| compound | case | theory | remark | result |
|---|---|---|---|---|
| Si diffusion along the Σ17 (530)[001] symmetric tilt grain boundary in bcc W | - | GGA-PBEsol | the same calculation in r2SCAN missed its lab check | energy of Si in the substitutional position above its ground-state configuration there 0.00 eV; relative energy of the substitutional Si–vacancy pair on W sites, referenced to the most stable Si state there 1.12 eV; energy of the Si interstitial/interstitialcy relative to the lowest-energy Si configuration there 0.03 eV |
| Si migration along the Ti-terminated Al(111)/TiN(111) coincidence interface | matched at 13:12 surface cells, rotated by 16.1°, TiN strained by -1.7% and -1.7% | GGA-PBEsol | the same calculation in r2SCAN missed its lab check; an idealized interface | energy of Si in the substitutional position above its ground-state configuration there 0.00 eV; relative energy of the substitutional Si–vacancy pair on Al sites, referenced to the most stable Si state there 0.63 eV; energy of the Si interstitial/interstitialcy relative to the lowest-energy Si configuration there 1.23 eV |